DFT results

organosilicate glass (SiCOH) with one methyl group to each Si (modelled as Si22C22O33H66), reaction Si-CH3 + CH3OH → Si-OCH3 + CH4 of one molecule with one Si-CH3 bond, at one 1.86 Å bond picked as typical, with the attacked Si bonded to 2 O and 2 C, and the leaving C to 3 H and 1 Si at angles of 110°, 111° and 112° to the bond, at the transition state
functional: r2SCAN+rVV10
remark: the glass is a bond-switching model
Bader charge on the attacked Si atom: 3.07 e
atoms-in-molecules (AIM) net charge of the leaving carbon: -0.59 e
q_Bader(O of the molecule): -1.27 e
net Bader charge on the transferring H: 0.40 e

amorphous Al2SiO5, reaction Si-O + H2 → Si-H + H-O of one molecule with one Si-O bond, at one 1.64 Å bond picked as typical, with the attacked Si bonded to 4 O, and the leaving O to 1 Si and 2 Al at angles of 128° and 132° to the bond, at the transition state
functional: r2SCAN+rVV10
remark: a learned potential made the glass; other bonds change too
Bader charge on the attacked Si atom: 3.17 e
atoms-in-molecules (AIM) net charge of the leaving oxygen: -1.53 e
net atomic charge of the molecule's attacking H from Bader analysis: -0.59 e
net Bader charge on the transferring H: 0.50 e

BPSG with an atomic ratio B:P:Si = 3:2:14 (modeled as Si28B6P4O75), reaction Si-O + HCl → Si-Cl + H-O of one molecule with one Si-O bond, at one 1.6 Å bond picked as typical, with the attacked Si bonded to 4 O, and the leaving O to 2 Si at an angle of 138° to the bond, at the transition state
functional: r2SCAN+rVV10
remark: the glass is a bond-switching model; the attacked bond doesn't fully break
Bader charge on the attacked Si atom: 3.24 e
atoms-in-molecules (AIM) net charge of the leaving oxygen: -1.57 e
q_Bader(Cl of the molecule): -0.69 e
net Bader charge on the transferring H: 0.66 e

low-k organosilicate glass (SiCOH) with a 1:3 CH3:Si ratio (Si30C10O55H30 supercell), reaction Si-CH3 + HBr → Si-Br + CH4 of one molecule with one Si-CH3 bond, at one 1.83 Å bond picked as typical, with the attacked Si bonded to 3 O and 1 C, and the leaving C to 3 H and 1 Si at angles of 109°, 111° and 112° to the bond, at the transition state
functional: r2SCAN+rVV10
remark: the glass is a bond-switching model
Bader charge on the attacked Si atom: 3.17 e
atoms-in-molecules (AIM) net charge of the leaving carbon: -0.41 e
q_Bader(Br of the molecule): -0.62 e
net Bader charge on the transferring H: 0.03 e

a-SiC:H with 42 at.% H (modeled as Si40C44H60), reaction Si-CH3 + HBr → Si-Br + CH4 of one molecule with one Si-CH3 bond, at one 1.89 Å bond picked for a low product, with the attacked Si bonded to 4 C, and the leaving C to 3 H and 1 Si at angles of 104°, 109° and 122° to the bond, with the molecule beside it, before it reacts
functional: r2SCAN+rVV10
remark: the glass is a bond-switching model
Bader charge on the attacked Si atom: 2.78 e
atoms-in-molecules (AIM) net charge of the leaving carbon: -0.74 e
q_Bader(Br of the molecule): -0.25 e
net Bader charge on the transferring H: 0.20 e

amorphous phase of Zn2SiO4, reaction Si-O + NH3 → Si-NH2 + H-O of one molecule with one Si-O bond, at one 1.61 Å bond picked as typical, with the attacked Si bonded to 4 O, and the leaving O to 1 Si and 2 Zn at angles of 108° and 143° to the bond, at the transition state
functional: r2SCAN+rVV10
remark: a learned potential made the glass; other bonds change too; the attacked bond doesn't fully break
Bader charge on the attacked Si atom: 3.19 e
atoms-in-molecules (AIM) net charge of the leaving oxygen: -1.42 e
q_Bader(N of the molecule): -1.48 e
net Bader charge on the transferring H: 0.64 e

H-containing amorphous SiOCN (11 at.% H, simulated as Si40O40N18C10H14), reaction Si-C + HBr → Si-Br + H-C of one molecule with one Si-C bond, at one 1.84 Å bond picked as typical, with the attacked Si bonded to 1 O and 3 C, and the leaving C to 2 H and 2 Si at angles of 105°, 109° and 114° to the bond, in the product
functional: r2SCAN+rVV10
remark: the glass is a bond-switching model
Bader charge on the attacked Si atom: 2.78 e
atoms-in-molecules (AIM) net charge of the leaving carbon: -0.72 e
q_Bader(Br of the molecule): -0.67 e
net Bader charge on the transferring H: 0.06 e

low-density amorphous form of SiO2, reaction Si-O + NH3 → Si-NH2 + H-O of one molecule with one Si-O bond, at one 1.63 Å bond picked as typical, with the attacked Si bonded to 4 O, and the leaving O to 2 Si at an angle of 136° to the bond, at the transition state
functional: r2SCAN+rVV10
remark: the glass is a bond-switching model
Bader charge on the attacked Si atom: 3.21 e
atoms-in-molecules (AIM) net charge of the leaving oxygen: -1.54 e
q_Bader(N of the molecule): -1.50 e
net Bader charge on the transferring H: 0.56 e